Simulation summary

With DFT (r2SCAN), we obtain for Pb$_3$GeSi$_{14}$C$_2$ (Pm) an energy of mixing from Ge2Si7C and Pb2Si7C in the R3m structure of 28.40 meV/atom.
With hybrid DFT (HSE06), we obtain for PbGeSi$_7$C (Pm) (remark: doubtful: it includes the strain energy of another functional's geometry) an energy of mixing from Ge2Si7C and Pb2Si7C in the R3m structure of -3.414 meV/atom.